r2SCAN+rVV10 gives Tl2SnCl2F2 (I4/mmm) a V$_{zz}$ at the Tl nucleus of -5.46 ×10²¹ V/m², an asymmetry parameter of the electric field gradient at Tl of 0.00, a V$_{zz}$ at the Sn nucleus of 3.66 ×10²¹ V/m², an asymmetry parameter of the electric field gradient at Sn of 0.00, a V$_{zz}$ at the Cl nucleus of 3.73 ×10²¹ V/m² and an asymmetry parameter of the electric field gradient at Cl of 0.00.
r2SCAN+rVV10 gives SrYAuTe$_{3}$ (Cmcm, No. 63) a V$_{zz}$ at the Sr nucleus of -1.92 ×10²¹ V/m², an asymmetry parameter of the electric field gradient at Sr of 0.02, a Sr quadrupolar coupling constant C$_{Q}$ (absolute value) of 14.1 MHz, a highest-frequency Sr NQR line of 2.35 MHz, a V$_{zz}$ at the Y nucleus of 2.34 ×10²¹ V/m² and an asymmetry parameter of the electric field gradient at Y of 0.98.
DFT-r2SCAN gives K$_{3}$DyV$_{2}$O$_{8}$ (P$\bar{3}$m1, No. 164) a V$_{zz}$ at the V nucleus of -2.79 ×10²¹ V/m², an asymmetry parameter of the electric field gradient at V of 0.00, a V quadrupolar coupling constant C$_{Q}$ (absolute value) of 3.51 MHz and a highest-frequency V NQR line of 0.752 MHz.
DFT-r2SCAN predicts that V$_{3}$W$_{3}$Cr$_{2}$ (Immm, No. 71) has a V$_{zz}$ at the Cr nucleus of -0.93 ×10²¹ V/m², an asymmetry parameter of the electric field gradient at Cr of 0.00, a Cr quadrupolar coupling constant C$_{Q}$ (absolute value) of 3.38 MHz and a highest-frequency Cr NQR line of 1.69 MHz.
DFT-r2SCAN gives La$_{2}$Pd$_{3}$Si (Pmm2, No. 25) a V$_{zz}$ at the Si nucleus of 4.32 ×10²¹ V/m² and an asymmetry parameter of the electric field gradient at Si of 0.01.
DFT-r2SCAN gives Yb(NH$_{2}$)$_{2}$ (I4$_{1}$/amd, No. 141) a V$_{zz}$ at the N nucleus of -7.19 ×10²¹ V/m², an asymmetry parameter of the electric field gradient at N of 0.85, a N quadrupolar coupling constant C$_{Q}$ (absolute value) of 3.55 MHz, a highest-frequency N NQR line of 3.42 MHz, a V$_{zz}$ at the H nucleus of 3.61 ×10²¹ V/m² and an asymmetry parameter of the electric field gradient at H of 0.08.
DFT-r2SCAN predicts that La$_{3}$Ni$_{2}$Sn$_{4}$ (C2/m, No. 12) has a V$_{zz}$ at the Ni nucleus of 2.74 ×10²¹ V/m², an asymmetry parameter of the electric field gradient at Ni of 0.84, a Ni quadrupolar coupling constant C$_{Q}$ (absolute value) of 10.7 MHz and a highest-frequency Ni NQR line of 5.96 MHz.
DFT-r2SCAN predicts that YScIn2 (Pmmm) has a V$_{zz}$ at the In nucleus of -12.4 ×10²¹ V/m², an asymmetry parameter of the electric field gradient at In of 0.11, an In quadrupolar coupling constant C$_{Q}$ (absolute value) of 231 MHz and a highest-frequency In NQR line of 38.5 MHz.
r2SCAN+rVV10 predicts that BaCoZnP (P4/nmm, No. 129) has a V$_{zz}$ at the P nucleus of -0.07 ×10²¹ V/m² and an asymmetry parameter of the electric field gradient at P of 0.00.
r2SCAN+rVV10 predicts that Ra2PI (R-3m) has a V$_{zz}$ at the Ra nucleus of 8.06 ×10²¹ V/m², an asymmetry parameter of the electric field gradient at Ra of 0.00, a V$_{zz}$ at the P nucleus of 1.00 ×10²¹ V/m², an asymmetry parameter of the electric field gradient at P of 0.00, a V$_{zz}$ at the I nucleus of 1.69 ×10²¹ V/m² and an asymmetry parameter of the electric field gradient at I of 0.00.
DFT-r2SCAN predicts that LaPt$_{4}$Sn$_{12}$ (Im$\bar{3}$, No. 204) has a V$_{zz}$ at the La nucleus of 0.00 ×10²¹ V/m², a V$_{zz}$ at the Sn nucleus of 10.6 ×10²¹ V/m² and an asymmetry parameter of the electric field gradient at Sn of 0.78.
r2SCAN+rVV10 predicts that Cs3Sr2Br5Cl2 (I4/mmm) has a V$_{zz}$ at the Sr nucleus of -2.31 ×10²¹ V/m², an asymmetry parameter of the electric field gradient at Sr of 0.00, a Sr quadrupolar coupling constant C$_{Q}$ (absolute value) of 17.0 MHz, a highest-frequency Sr NQR line of 2.84 MHz, a V$_{zz}$ at the Cl nucleus of 0.195 ×10²¹ V/m² and an asymmetry parameter of the electric field gradient at Cl of 0.00.
DFT-r2SCAN predicts that BaCrSe2F (P21/m) has a V$_{zz}$ at the Ba nucleus of 7.70 ×10²¹ V/m², an asymmetry parameter of the electric field gradient at Ba of 0.11, a Ba quadrupolar coupling constant C$_{Q}$ (absolute value) of 43.9 MHz, a highest-frequency Ba NQR line of 22.0 MHz, a V$_{zz}$ at the Cr nucleus of -1.82 ×10²¹ V/m² and an asymmetry parameter of the electric field gradient at Cr of 0.49.
DFT-r2SCAN gives Y$_{2}$Ni$_{3}$Ge$_{2}$ (C2/m, No. 12) a V$_{zz}$ at the Y nucleus of 5.59 ×10²¹ V/m², an asymmetry parameter of the electric field gradient at Y of 0.15, a V$_{zz}$ at the Ge nucleus of 4.88 ×10²¹ V/m², an asymmetry parameter of the electric field gradient at Ge of 0.79, a Ge quadrupolar coupling constant C$_{Q}$ (absolute value) of 23.1 MHz and a highest-frequency Ge NQR line of 3.65 MHz.
DFT-r2SCAN predicts that CdZnSeS (R3m, No. 160) has a V$_{zz}$ at the Cd nucleus of -2.32 ×10²¹ V/m², an asymmetry parameter of the electric field gradient at Cd of 0.00, a V$_{zz}$ at the Zn nucleus of -0.24 ×10²¹ V/m², an asymmetry parameter of the electric field gradient at Zn of 0.00, a Zn quadrupolar coupling constant C$_{Q}$ (absolute value) of 0.708 MHz and a highest-frequency Zn NQR line of 0.212 MHz.
r2SCAN+rVV10 predicts that BaPd$_{2}$SnBi (P2$_{1}$/m, No. 11) has a V$_{zz}$ at the Ba nucleus of 1.86 ×10²¹ V/m², an asymmetry parameter of the electric field gradient at Ba of 0.81, a Ba quadrupolar coupling constant C$_{Q}$ (absolute value) of 10.6 MHz, a highest-frequency Ba NQR line of 5.85 MHz, a V$_{zz}$ at the Sn nucleus of -9.46 ×10²¹ V/m² and an asymmetry parameter of the electric field gradient at Sn of 0.34.